Crystal; Symmetry; Theory; Result
Heusler MgPd2In; -; DFT-r2SCAN; "density 8.81 g/cm^3; energy relative to competing phases -15 meV atom⁻¹; atomisation energy per atom 3.78 eV per atom; density of states at the Fermi energy 0.35 per eV per atom"
Li2FeSiO4; Pc; r2SCAN+U; "density 3.22 g/cm^3; energy relative to competing phases 8 meV atom⁻¹"
La2TiTaN5; No. 99; DFT-r2SCAN; "density 7.52 g/cm^3; energy relative to competing phases 20 meV atom⁻¹; atomisation energy per atom 6.55 eV per atom; density of states at the Fermi energy 0.06 per eV per atom"
Na3Ni10O20; No. 51; r2SCAN+rVV10; "modulus of rigidity (G) 41 GPa; Young's modulus (Y) 105 GPa"
ScGa5(BO3)6; No. 2; DFT-r2SCAN; average volume per atom 8.8 Å³ per atom
Mo(OH)3; R3c; r2SCAN+U+rVV10; average volume per atom 8.6 Å³ per atom
KSr3GeCl3; No. 221; HSEsol; calculated band gap Eg 0.49 eV
K3Fe2F7; I4/mmm; r2SCAN+U; "highest magnetic moment on any atom 3.42 μ_B; μ_0M_s 0.00 T; energy gain of the FM state over the most stable alternative spin configuration -35 meV per magnetic atom"